Ca2RuSi2 (space group C2/m), (010) surface, 8.5 Å film by PET-OMAD-S (machine-learned potential) => surface energy 1.2 J/m²